Calculated properties

When gaseous EtSH (name: ethanethiol) is calculated with CCSD(T)//ωB97X-D3(BJ) (remark: not checked against measurements; the ion is at best metastable), the AEA to a weakly bound anionic complex of fragments is -0.67 eV and the vertical detachment energy of the anion (weakly bound fragments) is 2.43 eV.
When a Si dangling bond (backed by two O and one Si) near the interface of SiO2 on Si(001) (model 2) (0.9 Å into the amorphous SiO2 from interface 1, total charge 0, reaction: Si• + H2 → Si-H + H) is calculated with r2SCAN (remark: one path at one site in one model; the same calculation in HSE06 missed its lab check), the activation barrier in the forward direction is 0.88 eV.
When dissociative electron attachment to gas-phase NbF₅ yielding NbF₄⁻ + F is calculated with PBE0-D3(BJ)//ωB97X-D3(BJ) (remark: not checked against measurements), the thermodynamic threshold energy at 0 K is 3.81 eV.
We ran r2SCAN+rVV10 on the reaction O-H* + SiMe3(NMe2) → O-SiMe3* + HNMe2 (first ligand exchange) on dried amorphous SiO2, with strained, exposed Si and 1.4 free OH per nm² (1.45 nm² cell) (remark: one patch of a glass that a learned potential made) and found that its net charge of the reacting O atom from Bader analysis of the transition state is -1.61 e, its net charge of the reacting H atom from Bader analysis of the transition state is 0.47 e, its net charge of the reacting Si atom from Bader analysis of the transition state is 2.98 e and its net charge of the reacting N atom from Bader analysis of the transition state is -1.32 e.
When Zn(acac) adsorbed on Pt(111) (acac: acetylacetonate) is calculated with rev-vdW-DF2 (remark: this method missed its lab check), the energy of formation from Zn(s), CH₄(g), H₂O(g) and H₂(g) is 3.19 eV.
We ran scalar-relativistic Hartree-Fock on an isolated pair of neutral Ru and Hg atoms (lowest electronic state found, head-on collision, by centre-of-mass energy) (remark: not checked against measurements) and found that its turning-point distance for a collision energy of 1 eV is 2.433 Å, its turning-point distance for a collision energy of 3 eV is 2.167 Å, its turning-point distance for a collision energy of 10 eV is 1.862 Å, its turning-point distance for a collision energy of 30 eV is 1.572 Å, its turning-point distance for a collision energy of 100 eV is 1.245 Å and its turning-point distance for a collision energy of 300 eV is 0.985 Å.
When gallium-doped tetragonal ZrO₂ (space group P42/nmc) with Ga on 6.25% of its cation sites and compensating vacancies on 1.56% of its O sites (coherent with the (001) plane of the polar phase at -2% biaxial strain, in its own most stable orientation, one SQS supercell (Zr₃₀Ga₂O₆₃)) is calculated with LDA (remark: not checked against measurements), the calculated band gap (counting any defect levels) is 4.0 eV.
When Hf(OiPr)4 adsorbed on TiN(111), with a full layer of O in the places of the next N (coverage 0.68 per nm², reacted: split into HfC9H21O3 (on O) and C3H7O (on Ti), 1 Hf-O bond opened) is calculated with rev-vdW-DF2 (remark: not checked against measurements; an idealized termination; counts from the monomer, though the vapour can be largely dimers; other products may be lower), the adsorption energy of the reacted state relative to the gas-phase molecule (negative if exothermic) is -2.56 eV.
When the reaction Mo(CO)6 → Mo(CO)5* + CO at a full inhibitor layer of pivalic acid (bound by tBuCOOH + NH2* → C5H9O2* + NH3; 3.4 per nm²), less one molecule per cell, on amorphous Si₃N₄ with 4.3 NH₂ and 4.3 NH per 100 Å² of surface (surface cell area 1.16 nm², p = 10 Pa) is calculated with transition-state theory on optB88-vdW//r2SCAN+rVV10 (remark: not checked against measurements; its edge-sharing tetrahedra may be unusually reactive; one patch of a glass that a learned potential made; the slab has a lower form; with estimated vibrations), the log10 of the rate constant from the adsorbed state in s⁻¹ at 250 °C is -4.6.
When LaAuIn (space group No. 189) (structure optimized with r2SCAN) is calculated with PBEsol, the average Fermi velocity is 4.00 ×10⁵ m/s.
We ran ωB97M-V with measured sublimation enthalpies on the reaction Rh(acac)(cod)(g) + 3/4 AlH3(N(CH3)3)(g) → Rh(s) + 3/4 AlH3(g) + CH2CO(g) + 23/4 C2H4(g) + 3/4 HCN(g) + CO(g) (acac: acetylacetonate, cod: 1,5-cyclooctadiene) (remark: this method missed its lab check) and found that its enthalpy change of the reaction at 298 K is 6.40 eV.
When the Ta_Hf defect in monoclinic hafnium dioxide (spin magnetic moments of 0 and 1 μB in charge states +1 and 0, respectively) is calculated with DD-r2SCAN (remark: such values missed their lab check), the photoluminescence linewidth at 0 K for recombination of a conduction-band electron with the defect in charge state +1 is 0.55 eV.
When SiMe2Cl2 adsorbed on bare cubic TaN(100), distorted (coverage 0.65 × 10¹⁴ cm⁻², molecular state) is calculated with r2SCAN+rVV10 (remark: this method missed its lab check; partly dissociated, with a bond stretched by over 18%; the thin slab distorts; the surface is metastable, as it has a lower form; at best metastable, as a reacted form is lower in r2SCAN+rVV10), the energy of adsorption, negative when adsorption is favorable is -2.50 eV.
We ran rev-vdW-DF2 on cyclo[C(CH(CH3)2)CHCH2C(CH3)CHCH] adsorbed on Ru(0001) and found that its minimum adsorbate–surface C–Ru distance is 2.16 Å, its minimum adsorbate–surface H–Ru distance is 1.84 Å, its longest intra-adsorbate C-C bond length is 1.53 Å and its r(C–H) within the adsorbate is 1.17 Å.
When an O atom (bonded to 2 In and 2 Zn; 3.16 Å from the defect) at an O vacancy holding one H (charge +1; as H on metal; the missing O was bonded to 4 In; nearest metals In at 1.9 Å, In at 2.2 Å, In at 2.5 Å, Zn at 2.9 Å and In at 2.9 Å) in In-Zn-O in the amorphous phase (In:Zn at. ratio 1:2) is calculated with r2SCAN (remark: not checked against measurements; a learned potential made the glass; without the cell's charged background, about 0.2 eV higher per unit of positive charge; with the core hole its sign may differ), the ΔEB(O 1s, initial state) with respect to the pristine-film O average is 0.12 eV and the initial-state O 1s core-level binding energy shift relative to the same atom in the defect-free structure is 0.23 eV.
We ran r2SCAN-D4//ωB97X-D3(BJ) on gaseous InH(OEt) (name: ethoxohydridoindium) (remark: not checked against measurements) and found that its ionisation energy (vertical) is 7.78 eV, its adiabatic ionization energy is 6.86 eV, its vertical electron affinity (VEA) is 1.23 eV, its adiabatic electron affinity (EA_a) is 1.76 eV and its anion vertical detachment energy is 2.07 eV.
We ran PBEsol on HSE06 geometries on the Cu_Si defect in 4H-carborundum (4H polytype, charge +1, spin 1, on the hexagonal site of Si, about C1 symmetry, nucleus: Si with 4 C at 1.86 to 1.89 Å, 1.86 Å from the atom with the most spin) and found that its local spin population from Voronoi analysis is 0.014 electrons.
When polar orthorhombic Hf₀.₅Zr₀.₅O₂ (space group Pca2₁) (film orientation (111), biaxial strain +2%, one Hf₁₆Zr₁₆O₆₄ SQS, switching path: uniform, via tetragonal) is calculated with PBEsol (remark: not checked against measurements), the energy barrier to polarisation reversal, ΔEb is 44.9 meV per formula unit and the Psp (half the switching charge along c) is 49.0 μC/cm².
When the N_O defect in IGZO (space group No. 160) (ordered model, O site with 3 Ga and 1 Zn neighbors, q = -1, defect density 1e20 cm⁻³, without phonon-carrier scattering) is calculated with HSE06 (partly with r2SCAN force constants) + T-matrix and Boltzmann transport (remark: the same calculation in r2SCAN missed its lab check on dopants that give free carriers; the real, disordered material conducts heat much less well), the mean rate of pure mass-difference scattering of phonons by defects at 0.5 THz is 4.3e-06 ns⁻¹, the mean rate of pure mass-difference scattering of phonons by defects at 1 THz is 6.5e-05 ns⁻¹, the mean rate of pure mass-difference scattering of phonons by defects at 1.5 THz is 0.00032 ns⁻¹, the mean rate of pure mass-difference scattering of phonons by defects at 2 THz is 0.00086 ns⁻¹, the mean rate of pure mass-difference scattering of phonons by defects at 3 THz is 0.0046 ns⁻¹ and the mean rate of pure mass-difference scattering of phonons by defects at 4 THz is 0.0095 ns⁻¹.
We ran binary-encounter-Bethe (BEB) theory on Hartree-Fock orbitals with an ωB97M-V threshold on gaseous TaCl2(OH) (name: dichloro(hydroxo)tantalum) (remark: not checked against measurements; Hartree-Fock's electronic state may differ from DFT's; a ground state's spin is unsure; spin-contaminated) and found that its total electron-impact ionization cross section Q_ion(50 eV) is 12.2 Å², its total electron-impact ionization cross section Q_ion(70 eV) is 12.8 Å², its total electron-impact ionization cross section Q_ion(100 eV) is 12.3 Å², its total electron-impact ionization cross section Q_ion(200 eV) is 9.72 Å², its total electron-impact ionization cross section Q_ion(500 eV) is 5.70 Å² and its total electron-impact ionization cross section Q_ion(1000 eV) is 3.45 Å².
When O on S's site beside a vacancy of S in the same plane in free-standing monolayer 2H-MoS2 is calculated with r2SCAN+rVV10 (remark: a lower bound, as the guest's own compounds aren't counted; not checked against measurements), the energy of formation when neutral, molybdenum-rich, taking oxygen from O₂ gas is -1.19 eV and the energy of formation when neutral, sulfur-rich, taking oxygen from O₂ gas is 1.59 eV.
We ran r2SCAN+rVV10 on a zero-bias junction of FE HfO₂(001) (Pca2_1) with Ti-terminated TiN(111) on both sides (6 cation planes thick, rock-salt TiN strained to fit the film, abrupt single-domain model, polarization counted from cubic fluorite, at the interface that the polarization points toward) (remark: not checked against measurements) and found that its d(outermost film cations–first electrode plane) is 2.59 Å, its first-layer buckling of the electrode is 0.25 Å, its Bader charge per unit area of the electrode half nearer the interface is 4.06 e/nm², its mean O Bader charge (outermost O sites of the film) is -1.34 e and its maximum O–cation rumpling at the film's termination (positive for O outward) is 1.38 Å.
When the gas-phase reaction HfCl3Br → HfCl2Br + Cl is calculated with a collision-limit estimate on r2SCAN-D4//PBE0-D3(BJ) (remark: not checked against measurements), the log₁₀ of the upper-bound high-pressure-limit rate coefficient in s⁻¹ at 200 °C is -38.5, the log₁₀ of the upper-bound high-pressure-limit rate coefficient in s⁻¹ at 300 °C is -28.8 and the log₁₀ of the upper-bound high-pressure-limit rate coefficient in s⁻¹ at 400 °C is -22.0.
When HF-mediated Sn–O bond scission in the SnO₂ model cluster Sn(OH)₃-OSn(OH)₃ in water (3 added explicit waters, c(etchant) = 1 mol/L, via initial addition of the new group to the metal) is calculated with LC-ωPBE-D3(BJ)/SMD//B3LYP-D4 (remark: this method missed its lab check; the change with temperature is unreliable; the metal has fewer neighbors than in many solids, so may react far more easily than its film; the metal may hold too few waters; ωB97M-V's barriers on metals are below measured ones; forms with a further bridge, which can be much lower, were left out), the log10 of the per-bond transition state theory rate in s⁻¹ at 80 °C in 1 M etchant is 5.5.
We ran r2SCAN-D4//ωB97X-D3(BJ) on an intermediate in the insertion AlF₃(g) + SiH₂(g) → Al(SiH₂F)F₂(g) (singlet, both breaking and forming bonds present) (remark: not checked against measurements) and found that its enthalpy relative to the separated reactants at 298 K is -155.0 kJ mol⁻¹.
We ran ωB97X-D3(BJ) on gaseous IrH(OH)Cl(CO)2 and found that its molecular dipole moment is 3.38 D.
We ran harmonic transition-state theory on RPBE//rev-vdW-DF2 on the dissociation of Al(CH₃CH(CH₂)CH₃)2(Me-amd)* into Al(CH₃CH(CH₂)CH₃)2* and Me-amd* on Al/Ni-terminated NiAl(110) (Me-amd: N,N'-dimethylacetamidinate) and found that its lg(k_rev/s⁻¹) at 300 °C, site-normalised, unit coverages is 5.5 and its log10 of the fraction of gas-phase collisions with the surface that lead to reaction at 300 °C is -16.6.
When the gas-phase reaction Al(hfac)3 + H2O → Al(OH)(hfac)2 + Hhfac (hfac: hexafluoroacetylacetonato) is calculated with r2SCAN-D4//PBE0-D3(BJ) (remark: not checked against measurements; the saddle lies below the separated products; the barrier from the reactants' complex may be much higher), the enthalpy of activation at 298 K (one step, relative to separated reactants) is 87.0 kJ mol⁻¹.
When the reaction H* + H* → H2(g) (recombinative desorption) at the two atoms of one dimer (Si-H and Sn-H) on hydrogen-passivated silicon (001) surface with 2×1 periodicity (in-plane supercell area 2.36 nm²) is calculated with HSE06-D3(BJ)//r2SCAN+rVV10 with a CCSD(T) cluster correction (remark: not checked against measurements; the surface rearranged as it relaxed), the reaction energy including product desorption is 1.49 eV, the reaction energy to the adsorbed products, before desorption is 1.42 eV and the desorption energy of the gas-phase product is 0.07 eV.
When H₂O₂-mediated Y–O bond scission in the Y₂O₃ model cluster YF₂(H₂O)-OY(OH)₂(H₂O) in water without cleavage of the etchant's O–O bond (3 added explicit waters, c(etchant) = 1 mol/L, via initial addition of the new group to the metal) is calculated with PBE0-D3(BJ)/SMD//B3LYP-D4 (remark: this method missed its lab check; the change with temperature is unreliable; the metal has fewer neighbors than in many solids, so may react far more easily than its film; the metal may hold too few waters; ωB97M-V's barriers on metals are below measured ones; forms with a further bridge, which can be much lower, were left out), the log10 of the per-bond transition state theory rate in s⁻¹ at 80 °C in 1 M etchant is 8.1.
We ran PW6B95-D3(BJ)//ωB97X-D3(BJ) on the gas-phase abstraction ZnCl2 + CH3 → ZnCl + CH3Cl and found that its reaction enthalpy ΔHr (298 K) is 66.3 kJ mol⁻¹.
We ran r2SCAN on the C_O-F_O associate in bixbyite indium sesquioxide (net charge +1 e) (remark: such values missed their lab check) and found that its mean O 1s BE shift vs. defect-free bulk in the initial-state approximation (2 atoms 2.5 Å from the defect centre, lower-valued of 2 groups at this distance) is 0.15 eV, its O 1s BE(defective) − BE(pristine), initial state only, single atom, higher-valued of 2 kinds of site at 2.5 Å from the defect centre is 0.97 eV, its initial-state O 1s BE shift vs. pristine bulk (one atom, 3.2 Å from defect center) is 0.48 eV, its initial-state O 1s BE shift vs. pristine bulk (one atom, 3.5 Å from defect center) is 0.25 eV, its initial-state O 1s BE shift vs. pristine bulk (one atom, 3.9 Å from defect center) is 0.12 eV and its initial-state O 1s BE shift vs. pristine bulk (one atom, 4.2 Å from defect center) is 0.27 eV.